Calculated properties

[r2SCAN ΔSCF on r2SCAN+rVV10 geometries] bare (110) face of NiAl, surface Ni atom (bonded to 6 Al and 4 Ni, and to Cl of the adsorbate; 0.2 Å below the adsorbate-free surface's top heavy atom; one of 2 alike) beside reacted Cl2 (split into 2 × Cl (on Al and Ni)), 1.08 nm⁻² coverage (remark: its lab check passed, but had no case like this; other products may be lower): binding energy of the Ni 2p3/2 photoemission line (zero at the Fermi level, calibrated using one measured line) = 852.48 eV, ΔBE(Ni 2p3/2) vs. the substrate peak = -0.40 eV, initial-state component of the Ni 2p3/2 binding energy shift with respect to the substrate line = -0.31 eV, Ni 2p3/2 final-state shift vs. the substrate line = -0.09 eV
[r2SCAN ΔSCF on r2SCAN+rVV10 geometries] bare NiSi(010), in the setting Pnma, whose b is the shortest axis, surface Ni atom (bonded to 4 Si, and to Cl of the adsorbate; 0.1 Å above the adsorbate-free surface's top heavy atom; one of 2 alike) beside intact adsorbed SiHCl3, coverage 0.89 per nm² (remark: its lab check passed, but had no case like this; the thin slab distorts; the surface is metastable, as it has a lower form; its calibration, in a metal, may not carry over; at best metastable, as a reacted form is lower): binding energy of the Ni 2p3/2 photoemission line (zero at the Fermi level, calibrated using one measured line) = 852.88 eV